| Formula | System | Functional | Remark | Result |
|---|---|---|---|---|
| *BH2N(C(CH3)(NCH3))(CH3) → *Me-amd + *BH2 over Ru(0001) | Me-amd: N,N'-dimethylacetamidinate | optB88-vdW//rev-vdW-DF2 | not checked against measurements | reaction energy (each species adsorbed separately) 0.55 eV |
| gas-phase silylation reaction TaBr5 + SiH4 → Ta(SiH3)Br4 + HBr | - | transition-state theory with Eckart tunneling on ωB97M-V//ωB97X-D3(BJ) | not checked against measurements | log10 of the rate constant in cm³ molecule⁻¹ s⁻¹ (100 °C, high-pressure limit) -31.4; log10 of the rate constant in cm³ molecule⁻¹ s⁻¹ (200 °C, high-pressure limit) -27.4; log10 of the rate constant in cm³ molecule⁻¹ s⁻¹ (300 °C, high-pressure limit) -24.7; log10 of the rate constant in cm³ molecule⁻¹ s⁻¹ (400 °C, high-pressure limit) -22.8 |